Simulation summary

| Compound | System | Functional | Remark | Result |
|---|---|---|---|---|
| otherwise hydrogen-terminated Si(110) surface | band of the bend of H bonded to Ge and Si (the higher in wavenumber of 2 such; one mode per cell) at the reacting site after the step GeH3* → GeH* + H2(g) (at two bonded surface atoms (Si-GeH3 and Si-H)), in-plane cell area of 1.3 nm² | rev-vdW-DF2 | not checked against measurements; the product may have lower forms | infrared intensity (per cell, field normal to the surface) 2.9 km/mol |
| α-cristobalite SiO2(101) with 4.9 single silanols per nm² | band of the O-H stretch of weakly hydrogen-bonded OH bonded to Si (the lower in wavenumber of 2 such; one mode per cell) at the reacting site after the step O-H* + HfCl4 → O-HfCl3* + HCl, 1.6 nm² cell | rev-vdW-DF2 | not checked against measurements; the product may have lower forms | infrared intensity (per cell, field normal to the surface) 120 km/mol |
| hydroxyl-terminated α-Al2O3(0001) (15.3 μ-OH/nm²) | band of the antisymmetric Mo-F stretch of F bonded to Mo (mixed with the bend of OH bonded to two Al; 2 modes per cell) at the reacting site before the step O-H* + O-MoF5* → (O)2MoF4* + HF (earlier: MoF6 binds at O-H and loses F as HF), in-plane cell area of 1.4 nm² | rev-vdW-DF2 | not checked against measurements; less sure, as it couples to atoms that were held | infrared intensity (per cell, field normal to the surface) 30 km/mol |
| H-covered 4H-SiC(0001) with bilayer steps | band of the C-H stretch of CH bonded to three Si (2 modes per cell) at the reacting site before the step H* + H* → H2(g) (at two neighbouring atoms of a step's edge (C-H and C-H); with very narrow terraces), 2.6 nm² cell | r2SCAN+rVV10 | not checked against measurements | infrared intensity (per cell, field normal to the surface) 0.1 km/mol |
| Si0.5Ge0.5(100), with OH on each dimer's Si and H on its Ge, on alternate sides of the row | band of the O-H stretch of OH bonded to Si (4 modes per cell), 1.2 nm² cell | r2SCAN+rVV10 | not checked against measurements; this method's intensities are noisy on Si and Ge, and weak ones by twofold or more; one random arrangement of the alloy | infrared intensity (per cell, field normal to the surface) 63 km/mol |
| Ge(100)-(2×1), with one H on each dimer atom | band of the antisymmetric C-H stretch of CH2 bonded to C and N (2 modes per cell) at the reacting site after the step Ge-H* + Hf(NEtMe)4 → Ge-Hf(NEtMe)3* + HNEtMe, 1.3 nm² cell | DFT-PBEsol | not checked against measurements; the product may have lower forms; rough, from few k-points | infrared intensity (per cell, summed over both in-plane directions) 120 km/mol |
| β-Si3N4(0001) with 6.0 F and 6.0 NH per nm² | band of the bend of NH bonded to two Si (mixed with the antisymmetric Si-N stretch of NH bonded to two Si; 9 modes per cell), in-plane cell area of 1.5 nm² | rev-vdW-DF2 | not checked against measurements | infrared intensity (per cell, field normal to the surface) 160 km/mol |
| bare AlN(10-10) | band of the umbrella of CH3 bonded to Si (mixed with the umbrella of CH3 bonded to Al and Si; 2 modes per cell) at the reacting site after the step SiMe3(NMe2) → SiMe3* + NMe2*, in-plane cell area of 0.9 nm² | rev-vdW-DF2 | not checked against measurements; the product may have lower forms | infrared intensity (per cell, field normal to the surface) 3.0 km/mol |
| adsorbate-free Ru(0001) | band of the Mo-F stretch of F bonded to Mo and Ru (mixed with the skeletal bend at Ru bonded to F, Mo and 9 Ru; one mode per cell) at the reacting site after the step MoF6 → MoF5* + F*, in-plane cell area of 1.0 nm² | DFT-PBEsol | not checked against measurements; the product may have lower forms | infrared intensity (per cell, field normal to the surface) 7.9 km/mol |
| OH-covered monoclinic HfO2(-111) (2.3 terminal OH nm⁻², 2.3 bridging OH nm⁻²) | band of the bend of OH bonded to Hf (one mode per cell) at the reacting site before the step OH* + EtSH → SEt* + H2O, in-plane cell area of 1.3 nm² | rev-vdW-DF2 | not checked against measurements | infrared intensity (per cell, field normal to the surface) 23 km/mol |